First-principles data

Cs<sub>2</sub>NaSb [Cmcm] by r2SCAN+rVV10 → modulus of rigidity (G) 5 GPa, elastic modulus (E) 14 GPa